Simulation summary

Calculations on Al1 Cu1 Rh1 Sc1(110) surface [F4̄3m, #216] (6.5 Å thick layer) with r²SCAN yield a vacuum work function of 4.0 eV.

Calculations on Mg1 Sn1 Zr2(100) surface [I4/mmm, #139] (6.5 Å thick layer) with r²SCAN yield a vacuum work function of 3.8 eV.

Calculations on Ag3 In2 La1(101̄0) surface [P6₃/mmc, #194] (4.1 Å thick layer) with vdW-DF3-opt1 yield a vacuum work function of 4.0 eV.

With r²SCAN, we obtain for C40 tantalum digermanide(0001) surface [P6₄22, #181] (4.5 Å thick layer) a vacuum work function of 4.3 eV.

Calculations on Cu1 Ga3 In1(100) surface [P2₁/m, #11] (11.9 Å thick layer) with HSE06 yield a vacuum work function of 4.2 eV.

Calculations on the (100) surface of TaZn8 [I4/mmm] (8.2 Å film) with r2SCAN+rVV10+SOC yield a vacuum work function of 4.3 eV.

With rev-vdW-DF2, we obtain for Mg4 Sc1 Se5(100) surface [I4/mmm, #139] (7.7 Å thick layer) (remark: doubtful) a vacuum work function of 3.7 eV.

Calculations on Ag2 Ca4 Ga1 In1(112̄0) surface [R3̄m, #166] (5.2 Å thick layer) with PBEsol yield a vacuum work function of 3.0 eV.

With HISS, we obtain for a (010) thin film of Ca2 P1 Pt1 (about 9 Å thick, orientation given in the ordered crystal's axes, with strontium in place of the outermost calcium) (remark: doubtful: this k-mesh is coarse for a metal) a vacuum work function of 2.7 eV.

Calculations on Pd2 Sn3 Sr3(010) surface [C2/m, #12] (11.7 Å thick layer) with r²SCAN yield a vacuum work function of 3.6 eV.

With r2SCAN+rVV10, we obtain for In1 Ni1 O3(001) surface [Pnma, #62] (10.2 Å thick layer) a vacuum work function of 6.1 eV.

Calculations on Ge1 Ni6 Zn2(101̄0) surface [P6̄2m, #189] (17.6 Å thick layer) with PBEsol yield a vacuum work function of 4.9 eV.